We ran r2SCAN+rVV10 on P63/mcm Zr5Si3(10-10) on F-43m ScPtSb(110) (remark: this method failed a lab check: work of separation) and found that its ideal work of separation is 3.00 J/m^2.

We ran r2SCAN+rVV10 on hexagonal GaN (11-20) grown on AgCoO2 (0001) and found that its ideal work of separation is 1.80 J/m^2, its shortest nearest-neighbour distance across the interface is 2.06 Å and its interface dipole Δ is -0.00921 eV.

We ran r2SCAN+rVV10 on I4/mcm W5Si3(100) on Pna21 CdP2(010) and found that its shortest nearest-neighbour distance across the interface is 2.44 Å and its interface dipole Δ is 0.819 eV.

When RuAl (110) grown on CuGaTe2 (110) is calculated with r2SCAN+rVV10, the shortest nearest-neighbour distance across the interface is 2.40 Å and the interface dipole Δ is 0.495 eV.

When the interface of Ga0.5625In0.4375Sb with Al0.875In0.125Sb grown on Al0.25Ga0.75Sb(001) is calculated with HSE06 + spin-orbit coupling, the conduction band offset of Al0.875In0.125Sb with respect to Ga0.5625In0.4375Sb is 0.595 eV, the valence band offset of Ga0.5625In0.4375Sb with respect to Al0.875In0.125Sb is 0.460 eV, the calculated band gap E_g of Ga0.5625In0.4375Sb is 0.319 eV and the calculated band gap E_g of Al0.875In0.125Sb is 1.37 eV.

We ran r2SCAN+rVV10 with HSE06 band edges on BaMoO4 (001) deposited on AgScO2 (0001) and found that its valence band offset of BaMoO4 with respect to AgScO2 is -3.88 eV and its conduction band offset of BaMoO4 with respect to AgScO2 is -1.88 eV.

When Nb6C5 (021) grown on Sn (110) is calculated with r2SCAN+rVV10, the ideal work of separation is 2.07 J/m^2, the shortest nearest-neighbour distance across the interface is 2.29 Å and the contact potential V_c is -1.11 eV.

We ran r²SCAN on the HfO2–Ru3Tc interface (remark: a learned potential made the glass) and found that its work function of the metal surface exposed by separating the interface is 4.44 eV and its unrelaxed W_ad is 2.28 J/m^2.

We ran r2SCAN+rVV10 on Ag (111) grown on Ba5Nb4O15 (0001) (remark: this method failed a lab check: work of separation) and found that its ideal work of separation is 0.552 J/m^2.

We ran r2SCAN+rVV10 with HSE06 band edges on AlP (110) deposited on MgGeAs2 (100) and found that its valence band offset of AlP with respect to MgGeAs2 is -0.627 eV and its conduction band offset of AlP with respect to MgGeAs2 is 0.126 eV.

When P63/mmc Ho(0001) on Fm-3m TaN(100) is calculated with r2SCAN+rVV10, the ideal work of separation is 3.10 J/m^2, the shortest nearest-neighbour distance across the interface is 2.28 Å and the contact potential V_c is 0.404 eV.

When SrMoO4 (001) grown on GaAs (110), fit 2 is calculated with r2SCAN+rVV10, the ideal work of separation is 0.529 J/m^2, the shortest nearest-neighbour distance across the interface is 2.07 Å and the interface dipole Δ is -0.945 eV.

We ran r2SCAN+rVV10 with HSE06 band edges on NiSi (001) on top of CdAs2O6 (10-10) (remark: this method failed a lab check: a barrier's change between two metals on one substrate) and found that its φ_Bn is 0.0620 eV and its φ_Bp is 4.16 eV.

When TaN-terminated Ta2N (10−11) with a Nb (110) overlayer is calculated with r2SCAN+rVV10, the ideal work of separation is 3.59 J/m^2, the adhesion work (no more than twice the surface energy of the metal) is 3.59 J/m^2, the equilibrium wetting angle θ_eq is 63.3 degrees and the interfacial separation is 1.79 Å.

We ran r2SCAN+rVV10 on MnTe (0001) grown on rhombohedral Al2O3 (0001) and found that its ideal work of separation is 0.326 J/m^2, its shortest nearest-neighbour distance across the interface is 2.94 Å and its interface dipole Δ is -1.21 eV.

We ran r²SCAN on CaMoN3 in C2/m and found that its bulk modulus B_0 is 113 GPa.